According to MS2, a neutral vacancy on the O sublattice (VO) in orthorhombic NaCuO<sub>2</sub> [Cmcm] (32-atom supercell, referenced to the pure elements) (remark: doubtful: it includes the strain energy of another functional's geometry) has a formation energy E<sub>f</sub> of 2.4 eV. According to DFT (PBEsol), a neutral O interstitial in ilmenite-type NaNbO3 [R-3] (40-atom cell, from the pure elements) has a formation energy E<sub>f</sub> of 0.8 eV. At the PET-OMat-S (machine-learned potential) level, a neutral Co antisite on the Be site (CoBe) in cubic BeCo<sub>2</sub>Si [Fm-3m] (32-atom supercell, referenced to the pure elements) shows a formation energy E<sub>f</sub> of 1.8 eV. According to DFT (PBEsol), a neutral vacancy on the In sublattice (VIn) in rhombohedral Sc<sub>2</sub>InAl<sub>2</sub>N<sub>5</sub> [R-3m] (40-atom supercell, referenced to the pure elements) has a formation energy E<sub>f</sub> of 4.2 eV. According to r2SCAN+rVV10, a neutral Sb antisite on the S site (SbS) in paraelectric SbSI (24-atom supercell, referenced to the pure elements) (remark: doubtful: it includes the strain energy of another functional's geometry) has a formation energy E<sub>f</sub> of 1.8 eV. At the r2SCAN meta-GGA level, a neutral vacancy on the Si sublattice (VSi) (site 3 of 3) in orthorhombic ordered Ge<sub>0.375</sub>Si<sub>0.625</sub> [Cmm2] (germanium-rich, 32 atoms/cell) shows a formation energy E<sub>f</sub> of 3.5 eV. According to DFT (PBEsol), a neutral Cl vacancy in CaCl2 [Fm-3m] (24-atom cell, Cl-rich) has a formation energy E<sub>f</sub> of 4.3 eV. At the r2SCAN+rVV10 level, a neutral Mg-on-In antisite in MgIn2 [C2/m] (27-atom cell, In-rich) (remark: doubtful: it includes the strain energy of another functional's geometry) shows a formation energy E<sub>f</sub> of 0.2 eV. At the DFT (PBEsol) level, a neutral Mo antisite on the Al site (MoAl) (next to 8 Al, 2 Mo and 2 Ti) in monoclinic TiMoAl<sub>6</sub> [C2/m] (24-atom supercell, referenced to the pure elements) shows a formation energy E<sub>f</sub> of 1.4 eV. At the r2SCAN meta-GGA level, a neutral As antisite on the In site (AsIn) in CuPt-ordered In<sub>0.5</sub>Ga<sub>0.5</sub>As (28-atom supercell, referenced to the pure elements) shows a formation energy E<sub>f</sub> of 1.9 eV. At the RPBE+D3 level, a neutral vacancy on the Sb sublattice (VSb) (site 2 of 3) in monoclinic BiSb<sub>3</sub>S<sub>2</sub>Te<sub>4</sub> [Cm] (30-atom supercell, referenced to the pure elements) (remark: doubtful: it includes the strain energy of another functional's geometry) shows a formation energy E<sub>f</sub> of 1.6 eV. According to PET-OMat-S (machine-learned potential), a neutral La vacancy in CaCu5-type LaNi5 [P6/mmm] (36-atom cell, La-rich) has a formation energy E<sub>f</sub> of 4.5 eV. At the r2SCAN+D3(BJ) level, a neutral vacancy on the Te sublattice (VTe) in trigonal W<sub>2</sub>S<sub>2</sub>SeTe [P3m1] (24-atom supercell, referenced to the pure elements) shows a formation energy E<sub>f</sub> of 1.8 eV. At the WC level, a neutral vacancy on the Ni sublattice (VNi) in cubic LiNiAl<sub>2</sub> [Fm-3m] (32-atom supercell, referenced to the pure elements) (remark: doubtful: it includes the strain energy of another functional's geometry) shows a formation energy E<sub>f</sub> of 2.5 eV. According to PBE+D3(BJ), a neutral Li interstitial defect (Li<sub>i</sub>) in 2H-MoSe<sub>2</sub> (molybdenum-rich, 24 atoms/cell) has a formation energy E<sub>f</sub> of -0.4 eV. According to r2SCAN meta-GGA, a neutral vacancy on the Cs sublattice (VCs) in orthorhombic CsCaCl<sub>3</sub> [Cmmm] (-1.5% biaxial epitaxial strain on (110) (ordered-phase indexing), 30-atom simulation cell, elemental phases as reference) (remark: doubtful: it includes the strain energy of another functional's geometry) has a formation energy E<sub>f</sub> of 6.2 eV. At the MACE-MPA-0 (machine-learned potential) level, a neutral vacancy on the Ba sublattice (VBa) in rhombohedral BaTiO<sub>3</sub> [R3m] (35-atom supercell, referenced to the pure elements) shows a formation energy E<sub>f</sub> of 8.2 eV. According to MACE-MPA-0 (machine-learned potential), a neutral vacancy on the Al sublattice (VAl) (4-fold site) in trigonal Al<sub>2</sub>NP [P3m1] (36-atom supercell, referenced to the pure elements) has a formation energy E<sub>f</sub> of 2.6 eV. At the DFT (PBEsol) level, a neutral Na-on-Pt antisite (6-fold site) in NaPt2Se3 [P63mc] (24-atom cell, from the pure elements) shows a formation energy E<sub>f</sub> of 1.7 eV. At the DFT-LDA level, a neutral O interstitial defect (O<sub>i</sub>) in alpha-Ti (36-atom supercell, referenced to the pure elements) (remark: doubtful: it includes the strain energy of another functional's geometry) shows a formation energy E<sub>f</sub> of -6.6 eV. According to RPBE, a neutral S interstitial in TlBiS2 [R-3m] (under +1.5% of biaxial strain in the (0001) plane, 28-atom cell, from the pure elements) (remark: doubtful: it includes the strain energy of another functional's geometry) has a formation energy E<sub>f</sub> of 1.4 eV. At the SevenNet-l3i5 (machine-learned potential) level, a neutral vacancy on the O sublattice (VO) (6-fold site) in hexagonal La<sub>2</sub>O<sub>3</sub> [P-3m1] (lanthanum-rich, 30 atoms/cell) shows a formation energy E<sub>f</sub> of 0.7 eV. At the DFT (PBEsol) level, a neutral O interstitial defect (O<sub>i</sub>) in trigonal MnSe [P-3m1] (selenium-rich, 36 atoms/cell) shows a formation energy E<sub>f</sub> of -0.5 eV. According to PET-OMat-S (machine-learned potential), a neutral Ni antisite on the Cu site (NiCu) in trigonal Ni<sub>2</sub>Cu [P-3m1] (nickel-rich, 27 atoms/cell) has a formation energy E<sub>f</sub> of 0.1 eV. At the TPSS level, a neutral vacancy on the O sublattice (VO) (site 1 of 2) in tetragonal SrCaAu<sub>4</sub>O<sub>8</sub> [I-4] (28-atom supercell, referenced to the pure elements) (remark: doubtful: it includes the strain energy of another functional's geometry) shows a formation energy E<sub>f</sub> of 2.0 eV. According to r2SCAN meta-GGA, a neutral Sc-on-Na antisite in NaScNCl [R3m] (52-atom cell, from the pure elements) has a formation energy E<sub>f</sub> of 0.6 eV. According to DFT (PBEsol), a neutral vacancy on the W sublattice (VW) in monoclinic ordered W<sub>0.5</sub>Mo<sub>0.5</sub>Si<sub>2</sub> [P2<sub>1</sub>/m] (24-atom supercell, referenced to the pure elements) has a formation energy E<sub>f</sub> of 3.3 eV. At the DFT-LDA level, a neutral vacancy on the Pb sublattice (VPb) (next to 4 Si) in tetragonal Pb<sub>3</sub>Si<sub>2</sub>C [I-4m2] (30-atom supercell, referenced to the pure elements) shows a formation energy E<sub>f</sub> of -0.2 eV. According to DFT (PBE), a neutral C vacancy in Hf2CN [P-3m1] (36-atom cell, from the pure elements) (remark: doubtful: it includes the strain energy of another functional's geometry) has a formation energy E<sub>f</sub> of 0.9 eV. At the WC level, a neutral N vacancy in InN [F-43m] (32-atom cell, In-rich) (remark: doubtful: it includes the strain energy of another functional's geometry) shows a formation energy E<sub>f</sub> of 1.4 eV. At the DFT (PBE) level, a neutral vacancy on the Ag sublattice (VAg) in rhombohedral AgBiS<sub>2</sub> [R-3m] (28-atom supercell, referenced to the pure elements) (remark: doubtful: it includes the strain energy of another functional's geometry) shows a formation energy E<sub>f</sub> of 0.0 eV. At the optB88-vdW level, a neutral O interstitial defect (O<sub>i</sub>) in rhombohedral Ti<sub>2</sub>Al<sub>5</sub> [R-3m] (titanium-rich, 28 atoms/cell) (remark: doubtful: it includes the strain energy of another functional's geometry) shows a formation energy E<sub>f</sub> of -5.9 eV.